Calculations on ZrC (space group P63/mmc) (at 5 GPa) with PET-OMat-S (machine-learned potential) yield a min. optical phonon freq. at Γ (imag. as negative) of 207.2 cm-1.
Calculations on GaAl4P3As2 (space group Imm2) (+1% isotropic strain within the (001) plane) with GFN1-xTB (tight binding) yield a strain energy of 1.266 meV/atom and a mean in-plane stress σ∥ (positive = tensile) of 0.922 GPa.
With HSE06, we obtain for PbSb2Te4 (space group I-4m2) (remark: doubtful: the step to a band edge, which was taken from another method's bands, may not hold here) a theoretical energy gap of 0.00 eV.
Calculations on TaVH (space group Cm) (-1% biaxial strain in the (001) plane) with optB88-vdW yield a DOS within ~0.2 eV of EF of 0.641 states/eV per atom, an average vF of 4.285 10⁵ m/s, a strain energy of 1.139 meV/atom and a mean in-plane stress σ∥ (positive = tensile) of -1.821 GPa.
With rev-vdW-DF2, we obtain for WMo3S6Te2 (space group Imm2) (+1.5% isotropic strain within the (010) plane) a theoretical energy gap of 0.27 eV.
With r2SCAN, we obtain for Ba3ZrSn2O9 (space group P4/mmm) a volume per atom of 14.4 Å3/atom.
Calculations on δ-VN with LDA yield a DOS within ~0.2 eV of EF of 0.799 states/eV per atom and an average vF of 4.578 10⁵ m/s.
With PBEsol, we obtain for Mn2IrCu (space group C2/m) (on the lattice of Mn2IrPd) a mean nearest-neighbour (NN) spacing of 2.615 Å and an average nearest-neighbor distance at the 12-coordinate Cu site of 2.674 Å.